Formula & Space group & Case & Functional & Remark & ω$_{max}$(Γ) [cm^-1] \\
\hline
trigonal Al$_3$In$_3$P$_4$As$_2$ & P3m1 & - & PET-OMAD-S (machine-learned potential) & without LO-TO splitting & 435 \\
orthorhombic Y$_4$Bi$_3$Sb & Cmmm & - & HSE06 hybrid DFT & without LO-TO splitting & 178 \\
cubic Gd$_3$GaO & Pm$\bar{3}$m & -2.4% uniaxial strain along [001] & MACE-MPA-0 (machine-learned potential) & not the ground state; without LO-TO splitting & 389 \\
NaIn3P2Te2 & P-4m2 & -2% biaxial strain in the (001) plane & HISS & without LO-TO splitting & 340 \\
tetragonal CsAgPo & P4/nmm & +3% biaxial strain in the (001) plane & HSE06 hybrid DFT & without LO-TO splitting & 81 \\
V2CuAl & I4/mmm & - & PET-OMAD-S (machine-learned potential) & without LO-TO splitting & 371 \\
tetragonal Y$_4$Au$_3$Li & P4/mmm & -1.2% biaxial strain in the (001) plane & DFT (PBEsol) & without LO-TO splitting & 332 \\
tetragonal Cs$_2$PbCl$_2$At$_2$ & I4/mmm & at 1.5 GPa & DFT (PBEsol) & without LO-TO splitting & 174 \\
CaMgO2 & Pmmn & +2.4% biaxial strain in the (001) plane & r2SCAN meta-GGA & without LO-TO splitting & 533 \\
MgCdHg3S5 & R3m & - & PET-MAD-S 1.6 (machine-learned potential) & without LO-TO splitting & 359 \\
Cd3Zn2S4Se & R3m & - & r2SCAN meta-GGA & without LO-TO splitting & 333 \\
trigonal TiSTe & P$\bar{3}$m1 & -3% biaxial strain in the (0001) plane & r2SCAN+rVV10 & without LO-TO splitting & 391 \\
trigonal HfTaSi$_2$C$_4$ & P3m1 & - & DFT (PBEsol) & without LO-TO splitting & 864 \\
monoclinic BaSr$_5$SSe$_3$Te$_2$ & Cm & -1.6% uniaxial strain along [100] & SevenNet-0 (machine-learned potential) & without LO-TO splitting & 180 \\
rhombohedral Mg$_2$NiAg$_3$ & R$\bar{3}$m & on the lattice of Mg2NiCu3 & DFT (PBEsol) & without LO-TO splitting & 466 \\
tetragonal MgSc$_3$Co$_2$ & P4/mmm & - & DFT (PBEsol) & doubtful; without LO-TO splitting & 305 \\
orthorhombic Ba$_2$Au$_2$Sn & Immm & - & HSE06 hybrid DFT & without LO-TO splitting & 104 \\
hexagonal Li$_6$AgAuO$_2$ & P$\bar{6}$m2 & - & SevenNet-0 (machine-learned potential) & without LO-TO splitting & 739 \\
cubic ScWV$_4$ & F$\bar{4}$3m & - & DFT (PBEsol) & without LO-TO splitting & 337 \\
orthorhombic Zr$_2$NbSb & Ama2 & - & DFT (PBEsol) & without LO-TO splitting & 229 \\
rhombohedral LiGeAs & R$\bar{3}$m & - & rVV10 & without LO-TO splitting & 330 \\
monoclinic Ca$_2$N$_2$F & C2/c & +2% biaxial strain in the (001) plane, other dimensions held & DFT (PBEsol) & without LO-TO splitting & 1248 \\
Cr2CoAl3 & P4/mmm & - & DFT (PBEsol) & not the ground state; without LO-TO splitting & 380 \\
trigonal Ti$_5$HfCN$_5$ & P3m1 & - & DFT (PBEsol) & without LO-TO splitting & 668 \\
orthorhombic GaAl$_3$Sb$_4$ & Amm2 & - & r2SCAN meta-GGA & without LO-TO splitting & 338 \\
orthorhombic CuRh$_3$Al$_4$ & Pmmm & - & SevenNet-l3i5 (machine-learned potential) & without LO-TO splitting & 347 \\
tetragonal CsF$_2$ & I4/mmm & +5.4% shear strain between [110] and [001] & HSE06 hybrid DFT & doubtful: the cell may not be fully relaxed; without LO-TO splitting & 305 \\
Ruddlesden–Popper Sr$_4$Ti$_3$O$_{10}$ & - & +0.5% biaxial strain in the (001) plane & DFT (PBEsol) & without LO-TO splitting & 736 \\
orthorhombic SrCaMg$_4$Ga$_2$Sn$_2$ & Amm2 & - & r2SCAN meta-GGA & without LO-TO splitting & 269 \\
rhombohedral CdGaAsSe & R3m & - & DFT-LDA & without LO-TO splitting & 254 \\
Heusler HfPd$_2$Sn & Fm$\bar{3}$m & +1.6% biaxial strain in the (001) plane, other dimensions held & r2SCAN meta-GGA & without LO-TO splitting & 136 \\
monoclinic Hg$_3$SbI$_3$ & Pm & - & PET-OMAD-S (machine-learned potential) & without LO-TO splitting & 177 \\